First-principles data

orthorhombic CaCdSiS4 (space group No. 40) / r2SCAN+rVV10 (remark: without LO-TO splitting) / top optical phonon 546 cm-1
monoclinic K4Hf2(O2)F10 (space group No. 12) / r2SCAN0 / volume 14.6 Å³/atom
triclinic Bi2Sb2C3H6Te5Cl2 (space group No. 1) / HSE06 hybrid DFT / theoretical band gap 0.90 eV
Sr8Ag3Ga7Ge36 (space group R3), temperature: 300 / Boltzmann equation in PET-MAD, on a structure that the potential relaxed and DFT didn't / mean lattice thermal conductivity at 300 K by the Boltzmann equation in a learned potential 0.38 W/(m K) / lattice thermal conductivity in its best direction at 300 K by the Boltzmann equation in a learned potential 0.39 W/(m K) / lattice thermal conductivity in its worst direction at 300 K by the Boltzmann equation in a learned potential 0.38 W/(m K) / ratio of the best direction's lattice thermal conductivity to the worst's at 300 K by the Boltzmann equation in a learned potential 1.01 / mean lattice thermal conductivity with one isotope of each element at 300 K by the Boltzmann equation in a learned potential 0.39 W/(m K) / mean width of the phonons, as a share of their frequency, at 300 K by the Boltzmann equation in a learned potential 5.27 %
hexagonal Ag3Cr7O12 (space group No. 193), carriers: holes / HSE06 hybrid DFT (remark: without spin-orbit coupling) / hole mass in HSE06, in the lightest direction 5.94 mₑ / assured density-of-states mass of the holes in HSE06 10.92 mₑ / complexity factor of the holes in HSE06 2.8 / assured complexity factor of the holes in HSE06 1.5 / least vertical distance from the holes' band to the next, near its edge, in HSE06 0.00 eV
trigonal KYZr2Te6 (space group No. 162) / an independent-particle absorption spectrum (r2SCAN, shifted to HSE06's gap) / long-wave birefringence by independent particles 0.708 / spread of the onset of absorption between polarisations 0.53 eV / long-wave refractive index by independent particles 2.99 / electronic permittivity by independent particles 8.92 / limiting solar efficiency of a film 100 nm thick 14.7 % / theoretical height of the onset of absorption above the band gap 0.59 eV
trigonal Os2AgB3 (space group No. 164) / r2SCAN+rVV10 / shear modulus 122 GPa / Young's modulus 312 GPa
monoclinic CsAgSnTe3 (space group No. 15) / r2SCAN+rVV10 / density 5.25 g/cm³ / energy above competing phases 23 meV/atom / cohesive energy 3.00 eV/atom